Computed values

Crystal & Symmetry & System & Method & Remark & Result \\
\hline
reaction HfI* → Hf* + I* on Si-terminated HfSi(210) (axes b < c < a) & - & - & rev-vdW-DF2 & this method puts whole depositions too far uphill & ΔE of reaction with adsorbates at infinite separation 0.97 eV \\
bare Co(0001) slab & - & surface Co atom (bonded to 9 Co, and to Si of the adsorbate; 0.1 Å below the adsorbate-free surface's top heavy atom) beside reacted SiCl4 (split into Cl2Si (on Co) and 2 × Cl (on Co)), coverage 1.19 per nm² & RPBE ΔSCF on r2SCAN+rVV10 geometries & its lab check passed, but had no case like this; other products may be lower; about the mean of a spin-split line & XPS chemical shift of Co 2p3/2 from the substrate component 0.03 eV \\
an extra Cu atom in amorphous AlN & - & charge +1, mean over cells & r2SCAN+rVV10 on r2SCAN geometries & not checked against measurements; a learned potential made the glass; a lower path may be missing & migration barrier over 10 Å from the lowest-energy site 2.61 eV \\
the gas-phase dissociation Li(OAc) → Li + OAc & - & - & ωB97M-V//ωB97X-D3(BJ) & not checked against measurements & BDE at 0 K 5.27 eV \\
first transition state in the aqueous cleavage of the Si-O bond of Si(OH)3-OAl(OH)2(H2O) (a cluster model of a silicate of Al) by HF with H3O⁺ & - & 3 further explicit waters, etchant at 1 mol/L, its parts already together, associative path; at this point: Si-F forms & B3LYP-D4/C-PCM & - & Si–O distance to the leaving group 1.610 Å; imaginary frequency magnitude 176 cm⁻¹; bond-forming Si–F distance 2.168 Å; angle of the bond being formed to the leaving-group bond 85 ° \\
gas-phase reaction AlH2(iPr) → AlH + C3H8 & - & - & ωB97M-V//PBE0-D3(BJ) & not checked against measurements & ΔH‡ (298 K), one step 240.3 kJ mol⁻¹; ΔG‡ (298 K, 1 bar), one step 245 kJ mol⁻¹; ΔG‡ (500 K, 1 bar), one step 248 kJ mol⁻¹; ΔG‡ (700 K, 1 bar), one step 250 kJ mol⁻¹ \\
InGaZnO$_{4}$ in the amorphous state & - & In atom (bonded to 6 O; 3.39 Å from the defect) at interstitial H (charge -1; as a hydroxyl; nearest metals Zn at 2.3 Å, Zn at 2.5 Å, Zn at 2.6 Å, In at 2.7 Å and Ga at 3.3 Å) & r²SCAN & not checked against measurements; a learned potential made the glass; it may ionize in a larger cell; metals trap two of the electrons, and in HSE06 such forms are almost never as stable as charge +1; without the cell's charged background, about 0.2 eV higher per unit of positive charge; with the core hole its sign may differ & In 1s XPS binding energy shift (initial-state approximation) referenced to the mean of all In sites in the defect-free film -0.17 eV; initial-state In 1s core-level shift (CLS) from the same atom's binding energy in the pristine structure 0.02 eV \\
amorphous In-Ga-Zn oxide (In:Ga:Zn = 5:1:6) & - & O atom (bonded to 2 Ga and 2 Zn at 1.83 to 2.49 Å), defect-free, quenched sample 3 & r2SCAN with semicore states & such values missed their lab check; a learned potential made the glass & C_Q (e²qQ/h) of ¹⁷O 4.70 MHz \\
Ga$_{2}$O$_{3}$ in the amorphous state & - & O atom (neighbours Ga at 1.88 Å (which has 5 O), Ga at 1.89 Å (5 O), Ga at 1.91 Å (5 O)), defect-free, quenched sample 4, 1 eV broadening, energy scale calibrated to ZnO's measured peak & r2SCAN with half a core hole & such values missed their lab check; a learned potential made the glass & O K-edge absorption onset at a cross section of 0.25 Mb 533.28 eV; intensity-weighted mean energy of the O K-edge absorption (528–548 eV) 539.33 eV; O K-edge NEXAFS peak position (1st of 3) 535.1 eV; photon energy of O K-edge absorption peak 2 of 3 538.2 eV; O K-edge XAS peak energy E$_{peak}$ (3rd of 3) 543.7 eV \\
amorphous SiO2 with 4.1 OH per nm² & - & Mo(C6H6)2 adsorbed on a full inhibitor layer of (dimethylamino)trimethylsilane (bound by SiMe3(NMe2) + H* → SiC3H9* + C2H7N; 2.8 per nm²), less one molecule per cell,, 1.45 nm² cell & r2SCAN+rVV10 & one patch of a glass that a learned potential made; the slab has a lower form & shortest distance from the molecule's C to an inhibitor's H 2.67 Å; z-position of the precursor Mo relative to the top heavy atom of the undisturbed layer 1.2 Å; q$_{Bader}$ of the adsorbed molecule 0.01 e \\
alpha-alumina & R$\bar{3}$c, rhombohedral & interstitial hydrogen atom, charge +1, C1 symmetry & r²SCAN & - & H–O bond length at the defect 0.997 Å; d(H···O) from the defect H to the closest acceptor it faces 1.719 Å; net spin magnetic moment 0 Bohr magnetons \\
dimerized Si(100) (2×1) with a monolayer of H, one on each dimer atom & - & surface Si atom (bonded to 3 Si, and to Zr of the adsorbate; level with the adsorbate-free surface's top heavy atom) beside the adsorbed product of the step Si-H* + ZrCl4 → Si-ZrCl3* + HCl, coverage 0.85 per nm² & PBEsol ΔSCF on r2SCAN+rVV10 geometries & its lab check passed, but had no case like this; the product may have lower forms & Si 2p3/2 core-level binding energy (CLBE, from the surface's pre-adsorption vacuum level, aligned to one measured peak) 103.80 eV; XPS chemical shift of Si 2p3/2 from the substrate component -0.20 eV \\
Al$_{2}$Ti & Cmmm, orthorhombic & titanium interstitial, in an open site, not as a dumbbell, lowest such form found, with the a axis shorter than b & r2SCAN + dilute-defect thermodynamics with r2SCAN vibrations & not checked against measurements; uses lower magnetic states in which it wasn't relaxed & log10 of the equilibrium defect site fraction (per lattice site) at 400 °C, on-stoichiometry -30.3; log₁₀ of the thermal-equilibrium defect concentration per lattice site at 400 °C for an 0.2 at.% Al excess -34.1; log₁₀ of the thermal-equilibrium defect concentration per lattice site at 400 °C for an 0.2 at.% Ti excess -26.4 \\
hydrogenated a-SiC containing 42 atom % H (Si$_{40}$C$_{44}$H$_{60}$ supercell) & - & reaction Si-Si + HF → Si-F + H-Si of one molecule with one Si-Si bond, at one 2.21 Å bond picked as typical, with the attacked Si bonded to 1 H, 2 C and 1 Si, and the leaving Si to 3 C and 1 Si at angles of 88°, 100° and 115° to the bond & r2SCAN+rVV10 & the glass is a bond-switching model & change in zero-point energy on forming the prereaction complex from the gas-phase molecule and the empty glass 0.06 eV \\
gas-phase ion-pair formation e⁻ + SiMe2(OMe) → SiMe2⁺ + OCH3⁻ + e⁻ & - & - & CCSD(T)//ωB97X-D3(BJ) & not checked against measurements & thermochemical threshold at 0 K 10.08 eV \\
bare Cu(111) slab & - & O atom (in OH; bonded to H, and to 3 Cu of the surface) of reacted HO2 (split into OH (on Cu) and O (on Cu)), coverage 1.14 per nm² & PBEsol ΔSCF on r2SCAN+rVV10 geometries & not checked against measurements; other products may be lower & O 1s CLS relative to O coordinated to 2 H in an isolated H$_{2}$O molecule, with the pre-adsorption surface work function added -3.70 eV \\
one Ta atom on free-standing monolayer 1H-MoS2 with a 21.8° tilt boundary of pentagons and heptagons, with Mo-Mo bonds & - & - & RPBE on r2SCAN+rVV10 geometries & not checked against measurements; leaving the opening costs more & out-of-plane migration barrier through the layer from the landing site 1.09 eV; out-of-plane migration barrier through the layer, starting at the deepest site 1.01 eV \\
amorphous In-Zn oxide (In:Zn = 1:1) & - & In atom (bonded to 6 O; 3.02 Å from the defect) at interstitial H (charge -1; as H on metal; nearest metals In at 1.8 Å, In at 2.0 Å, In at 2.9 Å, In at 2.9 Å and In at 3.0 Å) & r²SCAN & not checked against measurements; a learned potential made the glass; usually not the lowest form at this charge; without the cell's charged background, about 0.2 eV higher per unit of positive charge; with the core hole its sign may differ & In 1s XPS binding energy shift (initial-state approximation) referenced to the mean of all In sites in the defect-free film -0.81 eV; initial-state In 1s core-level shift (CLS) from the same atom's binding energy in the pristine structure 0.03 eV \\
Cu2O(100) with 5.6 bridging OH per nm² (a model of copper's native oxide) & - & reaction Ti(NMe2)4 → Ti(NMe2)3* + NMe2* (with further changes of bonds; Ti(NMe2)4 = tetrakis(dimethylamido)titanium), 1.43 nm² cell, gas at 10 Pa & transition-state theory on rev-vdW-DF2//r2SCAN+rVV10 & this method missed its lab check on sticking probabilities; with estimated vibrations & log10(k/s⁻¹) from the adsorbed state at 250 °C 3.1 \\
indium zinc oxide (amorphous, 1 In per 3 Zn) & - & Zn atom (bonded to 3 O; to 4 O without the defect; 1.61 Å from the defect) at an O vacancy (charge 0; the missing O was bonded to 1 In and 3 Zn; nearest metals Zn at 1.6 Å, Zn at 1.8 Å, In at 1.9 Å, Zn at 3.1 Å and Zn at 3.2 Å) & LAK on r2SCAN geometries & such values missed their lab check; a learned potential made the glass; it may ionize in a larger cell & ⁶⁷Zn NQCC (C_Q) 25.3 MHz \\
adlayer of WCp on Si-terminated tetragonal WSi2(112) & - & 1.24 nm² cell & rev-vdW-DF2 & - & work function at an adsorbate density of 0.8 nm⁻² 3.93 eV; average Bader charge per adsorbate at a coverage of 0.8 nm⁻² 0.23 e; work function at an adsorbate density of 1.6 nm⁻² 3.57 eV; average Bader charge per adsorbate at a coverage of 1.6 nm⁻² 0.18 e; work function at an adsorbate density of 2.4 nm⁻² 3.55 eV; average Bader charge per adsorbate at a coverage of 2.4 nm⁻² 0.12 e \\
Ru(cymene)(chd)/CH$_{3}$OH thermal ALD process for Ru on Ru(10$\bar{1}$5) & - & doses: 10 Pa for 2 s then 100 Pa for 10 s, with 5 s purges, chd: 1,3-cyclohexadiene, cymene: p-cymene & a mean-field microkinetic model on RPBE//rev-vdW-DF2 (worse than guessing on published processes) & this model missed its lab check; every site acts as a step edge in the model; the precursor already loosens a ligand as it lands; the model has no sink for the precursor's carbon, so any that stays limits growth; unlimited, CVD-like growth from an endless supply of gas, with solid C favoured & net Ru growth per cycle at 200 °C 58 atoms/nm²; net Ru growth per cycle at 300 °C 5600 atoms/nm²; net Ru growth per cycle at 400 °C 12 atoms/nm² \\
gas-phase dissociation SiCl3(OtBu)⁺ → SiCl3⁺ + OtBu & - & - & ωB97M-V//ωB97X-D3(BJ) & not checked against measurements & energy change on dissociation at 0 K 3.01 eV \\
gas-phase reaction SiH2(NEt2)2 → SiH3(NEt2) + EtN=CHMe & - & - & r2SCAN-D4//PBE0-D3(BJ) & not checked against measurements & ΔH‡ (298 K), one step 276.9 kJ mol⁻¹ \\